{"formula": "21R-SiC", "sg": "R3m", "experimental value": "SiC (α, wurtzite, P63mc): electron mass 0.6 m_e", "xc": "GFN1-xTB (tight binding)", "electron effective mass [electron masses]": 0.59}
{"formula": "ZrHfCu", "sg": "P4/nmm", "xc": "PBEsol", "calculated band gap [eV]": 0.00}
{"formula": "FeSn₈", "sg": "P-62m", "xc": "HSE06", "calculated band gap [eV]": 0.00}
{"formula": "BaYPt₄", "sg": "F-43m", "xc": "optPBE-vdW", "volume [Å³ per atom]": 20.5}
{"formula": "C₁₀H₆Tl₂F₄N₄", "sg": "C2/m", "case": "under 2 GPa", "xc": "r2SCAN+D3(BJ)", "electron effective mass [electron masses]": 1.62}
{"formula": "CdSnBe₂Te₄", "sg": "C2", "xc": "PBEsol", "calculated smallest direct gap [eV]": 0.899}
{"formula": "InB3PBi3", "sg": "Pmm2", "xc": "SCAN+rVV10", "density of states within about 0.2 eV of the Fermi level [states/eV per atom]": 0.199}
{"formula": "CsAgAu₂Se₂", "sg": "C2/c", "xc": "SevenNet-l3i5 (machine-learned potential)", "transverse speed of sound in a polycrystal [km/s]": 0.695, "elastic Debye temperature [K]": 70.61}